Calculated properties

* Nb3Al8 (C2/m), Zn substituting for Al (site 2 of 4), 1 in 24: r²SCAN DOS within ~0.4 eV of EF 0.361 states/eV per atom
* monoclinic Pt3TeSSe4 (Cm): r²SCAN DOS within ~0.2 eV of EF 0.196 states/eV per atom
* TaNbAl6 (C2/m), (010) surface, 5.8 Å film: PET-OMat-S (machine-learned potential) surface energy per unit area 1.9 J m⁻²
* anatase-type ZrO2, Nb on the Zr site, 1 of 10 replaced: vdW-DF-C09 (remark: doubtful: it includes the strain energy of another functional's geometry) ΔE_sub 3.4 eV
* Ti8C5 (R-3m), neutral C vacancy (site 2 of 3), 26-atom cell, Ti-rich: MACE-MPA-0 (machine-learned potential) E_f -0.3 eV
* monoclinic TiAl3 (C2/m), Mn on the Ti site, 1 of 6 replaced: GGA-PBEsol unit-cell parameter a 9.434 Å, lattice parameter b 2.842 Å, c-axis lattice parameter 9.579 Å, ⟨dNN⟩ (dopant site, 12-fold coordination) 2.767 Å, per-atom volume change ΔV/V0 -1.736 %
* NbTaV2O8 (Pm): GGA-PBEsol DOS within ~0.4 eV of EF 0.402 states/eV per atom, spin polarisation in the vicinity of the Fermi level 72.08 %, maximum spin magnetic moment on a single atom 1.747 μB
* NbSe2, freestanding sheet: GGA-PBEsol DOS within ~0.4 eV of EF 0.709 states/eV per atom
* trigonal InGa3Al2N6 (P3m1), C on the N site (site 4 of 6), 16.7% C-doped: GGA-PBE unit-cell parameter a 3.225 Å, c-axis lattice parameter 16.25 Å, ⟨dNN⟩ (dopant site, 4-fold coordination) 2.130 Å, per-atom volume change ΔV/V0 1.220 %
* TiMoN (I41md), (110) surface, 4.4 Å film: GGA-PBEsol surface energy per unit area 3.0 J m⁻²
* trigonal TiSnS2Se2 (P3m1), neutral Sn-on-Ti antisite defect, periodic cell with 24 atoms: PBE+D3(BJ) DOS within ~0.4 eV of EF 0.163 states/eV per atom
* InGaAlP3 (P3m1), (11-20) surface, 4.0 Å film: HSE06@PBE CBM depth below vacuum 3.4 eV
* In5P3As2 (R3m), (11-20) surface, 8.6 Å film: PBEsol+D3(BJ) ionization potential 5.0 eV
* trigonal Al3AsSb2 (P3m1), Sn on the Sb site (site 3 of 4), 1 of 12 replaced: GGA-PBEsol unit-cell parameter a 4.220 Å, c-axis lattice parameter 21.08 Å, ⟨dNN⟩ (dopant site, 4-fold coordination) 2.622 Å, per-atom volume change ΔV/V0 -0.086 %
* α-CuV2O6 (100), d_slab = 10.0 Å: LDA (remark: doubtful) net spin moment 0.0 μ_B/atom
* rhombohedral Sr2NCl (R-3m), neutral Sr monovacancy, (0001)-oriented, in-plane biaxial strain of +1%, supercell size 28 atoms: GGA-PBE total spin moment ms of the cell 2 μB, maximum spin magnetic moment on a single atom 0.490 μB